DFT results

Calculations on RbCdVBr₆ (rubidium cadmium vanadium bromide) (space group C2) with r²SCAN+U+rVV10 yield a vanadium electric field gradient (Vzz) of 6.66 ×10²¹ V/m², a vanadium electric field gradient (EFG) asymmetry parameter of 0.70, a magnitude of the V quadrupole coupling constant of 8.38 MHz and a highest V NQR frequency of 1.70 MHz.
With r2SCAN, we obtain for intermetallic Ta₃W₂Mo₃ (space group Immm) a tungsten electric field gradient (Vzz) of -4.22 ×10²¹ V/m² and a tungsten electric field gradient (EFG) asymmetry parameter of 0.37.
With r²SCAN+rVV10, we obtain for FrRb2Au3P2 (space group R-3m) a francium electric field gradient (Vzz) of -20.1 ×10²¹ V/m², a francium electric field gradient (EFG) asymmetry parameter of 0.00, a rubidium electric field gradient (Vzz) of 0.70 ×10²¹ V/m², a rubidium electric field gradient (EFG) asymmetry parameter of 0.00, a magnitude of the Rb quadrupole coupling constant of 2.27 MHz and a highest Rb NQR frequency of 1.13 MHz.
Calculations on NaTiVCl6 (space group C2/c) with r²SCAN+U yield a sodium electric field gradient (Vzz) of -0.26 ×10²¹ V/m², a sodium electric field gradient (EFG) asymmetry parameter of 0.40, a magnitude of the Na quadrupole coupling constant of 0.645 MHz, a highest Na NQR frequency of 0.331 MHz, a titanium electric field gradient (Vzz) of 8.81 ×10²¹ V/m² and a titanium electric field gradient (EFG) asymmetry parameter of 0.09.